First-principles data

Formula & Space group & System & measured & Theory & Calculated smallest direct gap [eV] \\
\hline
In2Al3BN6 & Cm & on the lattice of Ga2Al3BN6 & - & r2SCAN & 2.526 \\
tetragonal PbTiO3 & - & biaxially strained by +0.5% in the (001) plane & - & PBE0 & 4.658 \\
tetragonal HfSnGe2O8 & I-4, #82 & - & - & HSE06@PBE & 3.778 \\
tetragonal ordered Hf0.75Zr0.25O2 & P-42m, #111 & biaxially strained by +0.8% in the (001) plane & - & HSE06@PBE & 6.368 \\
monoclinic In2GeSiO7 & Cm, #8 & - & - & PBE0@PBE & 4.704 \\
NaLaMn2O6 & P4/mmm & spins alternating (001) planes & - & PBE & 0.720 \\
tetragonal BaTiO3 & P4mm & - & smallest direct gap = 3.05 eV (298 K, optical absorption) & GW (G₀W₀@LDA) & 3.977 \\
phenacite-type Ge3N4 & - & - & - & PBEsol & 2.118 \\